Calculated properties

With DFT (r2SCAN), we obtain for Mg2GaAl9 (P4/mmm) a mean Bader basin volume (Mg) of 5.8 Å³, a mean Bader basin volume (Ga) of 19.9 Å³ and a mean Bader basin volume (Al) of 19.1 Å³. With DFT (r2SCAN), we obtain for V5Se4 (C2/m, monoclinic) a mean Bader basin volume (V) of 11.7 Å³ and a mean Bader basin volume (Se) of 26.8 Å³. With DFT (r2SCAN), we obtain for Ni2Rh9Cu (P4/mmm, tetragonal) a mean Bader basin volume (Ni) of 10.3 Å³, a mean Bader basin volume (Rh) of 14.2 Å³ and a mean Bader basin volume (Cu) of 10.4 Å³. With DFT (r2SCAN), we obtain for SrAu3Si (I4mm, tetragonal) a mean Bader basin volume (Sr) of 18.3 Å³, a mean Bader basin volume (Au) of 25.0 Å³ and a mean Bader basin volume (Si) of 13.1 Å³. Calculations on Ca3Ni2O6 (I4/mmm, tetragonal) with r2SCAN+U yield a mean Bader basin volume (Ca) of 11.5 Å³, a mean Bader basin volume (Ni) of 8.5 Å³ and a mean Bader basin volume (O) of 13.0 Å³. Calculations on Y3GeTe2 (C2/m, monoclinic) with r2SCAN+rVV10 yield a mean Bader basin volume (Y) of 16.8 Å³, a mean Bader basin volume (Ge) of 36.1 Å³ and a mean Bader basin volume (Te) of 40.5 Å³. Calculations on BaSrCu2Ge2 (P-3m1, trigonal) with DFT (r2SCAN) yield a mean Bader basin volume (Ba) of 28.1 Å³, a mean Bader basin volume (Sr) of 19.9 Å³, a mean Bader basin volume (Cu) of 20.7 Å³ and a mean Bader basin volume (Ge) of 29.2 Å³. Calculations on LaRhCuGa2 (P4/nmm, tetragonal) with DFT (r2SCAN) yield a mean Bader basin volume (La) of 21.6 Å³, a mean Bader basin volume (Rh) of 19.9 Å³, a mean Bader basin volume (Cu) of 17.4 Å³ and a mean Bader basin volume (Ga) of 16.7 Å³. With DFT (r2SCAN), we obtain for LaPd2Al3 (P6/mmm, hexagonal) a mean Bader basin volume (La) of 21.7 Å³, a mean Bader basin volume (Pd) of 24.8 Å³ and a mean Bader basin volume (Al) of 13.4 Å³. With DFT (r2SCAN), we obtain for Ir3Ga2S2 (R-3m, rhombohedral) a mean Bader basin volume (Ir) of 17.8 Å³, a mean Bader basin volume (Ga) of 12.6 Å³ and a mean Bader basin volume (S) of 17.2 Å³. Calculations on Ni2PtZn (I4/mmm, tetragonal) with DFT (r2SCAN) yield a mean Bader basin volume (Ni) of 10.9 Å³, a mean Bader basin volume (Pt) of 17.6 Å³ and a mean Bader basin volume (Zn) of 10.3 Å³. With DFT (r2SCAN), we obtain for ScPd5In4 (P4/mmm, tetragonal) a mean Bader basin volume (Sc) of 10.4 Å³, a mean Bader basin volume (Pd) of 19.6 Å³ and a mean Bader basin volume (In) of 16.7 Å³.